Calculated properties

At the PBEsol level, tetragonal SrNiRuGe₂ (space group I4̄m2) shows a density of states N(E) averaged over approximately EF ± 0.4 eV of 0.449 states/eV per atom. At the PBEsol level, CoPtNiSi3 (space group R3m) shows a density of states N(E) averaged over approximately EF ± 0.4 eV of 0.486 states/eV per atom.